Calculated properties

PBEsol ΔSCF on r2SCAN+rVV10 geometries run on pristine AlN (10-10) facet, C atom (bonded to 3 H and C; one of 2 alike) of intact adsorbed iPrOH, coverage 1.08 per nm² (remark: not checked against measurements; at best metastable, as a reacted form is lower) finished: C 1s CLS referenced to C bonded to 3 H and C in the free iPrOH molecule, mean of 2 such atoms = -0.18 eV
HSE06 ΔSCF on r2SCAN+rVV10 geometries run on La₂O₃(0001) (hexagonal, hydroxylated, 10.0 OH/nm²), C atom (in C4H13N2OTi; bonded to 3 H and N; one of 4 alike) of the adsorbed product of the step O-Ti(NMe2)3* + H2O → O-Ti(NMe2)2(OH)* + HNMe2 (earlier: Ti(NMe2)4 binds at O-H and loses NMe2 as HNMe2), coverage 0.83 per nm² (remark: not checked against measurements; one of several forms of this termination; the surface is metastable, as it has a lower form; the product may have lower forms; a little less sure, as it converged slowly) finished: C 1s binding energy shift with respect to C bonded to 3 H and N in gaseous tetrakis(dimethylamido)titanium, average of 8 such atoms = -1.40 eV
HSE06 ΔSCF on r2SCAN+rVV10 geometries run on fluorinated wurtzite ZnO(0001), with 5.6 bridging F per nm², C atom (in C2H3O2; bonded to 3 H and C) of reacted acetic acid (split into C2H3O2 (on Zn) and H (on F)), coverage 0.92 per nm² (remark: not checked against measurements; the slab has an unscreened polarization field; other products may be lower) finished: C 1s binding energy shift relative to C bonded to 3 H and C in gas-phase AcOH = -0.96 eV
HSE06 ΔSCF on r2SCAN+rVV10 geometries run on unterminated 4H-SiC(11-20) surface, C atom (in C2H6ClSi; bonded to 3 H and Si; one of 2 alike) of reacted SiMe3Cl (split into C2H6ClSi (on C and Si) and CH3 (on Si)), coverage 0.93 per nm² (remark: not checked against measurements; other products may be lower) finished: C 1s binding energy shift relative to C bonded to 3 H and one Si in gas-phase SiMe3Cl = -0.19 eV